Tl2AcSbTe4 (P2/m, #10)
functional: r2SCAN+rVV10
electrons per atom (filled shells, Sb 5s): 1.9
band centre from the valence band top (filled shells, Sb 5s): -9.04 eV
electrons per atom (filled shells, Sb 5p): 2.6
electrons per atom (filled shells, Te 5s): 1.7
band centre from the valence band top (filled shells, Te 5s): -10.89 eV
electrons per atom (filled shells, Te 5p): 4.4

YPuS3 (Pnma, #62)
functional: DFT-r2SCAN
hole mass (along c): 1.4 m_e
hole mass (along b): 3.6 m_e
hole mass (along a): 6.6 m_e